DFT results

According to rev-vdW-DF2//r²SCAN+rVV10, CHF3/a-InGaZnO4, clean amorphous surface (adsorbed as the whole molecule, 0.86 per square nanometre) (remark: not checked against measurements; one small patch, and a learned potential made the glass) has an E_ads (negative for stable adsorption) of -0.54 eV.